Computed values

formula, space group, functional, remark, net magnetic moment μ [Bohr magnetons per atom]
WRe2B, Cmcm, DFT (r2SCAN), -, 0.00
Li5NS, P4/mmm, r2SCAN+rVV10, -, 0.00
Lu4B2O9, Cm, PBE0, -, 0.00
CaGdAlTiO6, Pc, r2SCAN+U, the magnetic order is undecided, 0.70
beta-TiCl3, P63/mcm, r2SCAN+U+rVV10, -, 0.00
IrSnBi3Br2, Cm, DFT (PBE), -, 0.00
Ag5Fe3Al2Se10, Pm, DFT (r2SCAN), -, 0.00
Ba2SnB2S6, P-3, DFT (r2SCAN), -, 0.00